Calculated properties

When Fe in an interstitial position (Fe_i) in ordered Ga0.25Al0.75P (space group P-43m) (an ordered alloy) is calculated with DD-RSH-CAM (remark: this charge state isn't settled), the distance between Fe and its nearest neighbor P in the +2 charge state is 2.39 Å, the distance between Fe and its nearest neighbor P in the +1 charge state is 2.37 Å and the distance between Fe and its nearest neighbor Al in the 0 charge state is 2.51 Å.